Simulation summary

According to harmonic transition-state theory on r2SCAN+rVV10//rev-vdW-DF2, SiCl$_{4}$(ads) → SiCl$_{3}$(ads) + Cl(ads) on TaSi$_{2}$(10-12) (Si termination, I precoverage 6.5 nm⁻²) (surface cell area 1.53 nm²) (remark: the same calculation in rev-vdW-DF2 missed its lab check on clean surfaces' barriers; the barrier may be too high, as the path starts above the reactants' lowest state; the surface itself rearranges; the layer rearranges into a higher form than its reference, and a lower one may exist; the search may have missed a lower arrangement of the layer; DFT didn't follow the whole path; may be too fast, as any rise to the separated fragments isn't counted) has a log10 of the reaction probability per collision from the gas (300 °C, if the layer doesn't block it) of -28.6.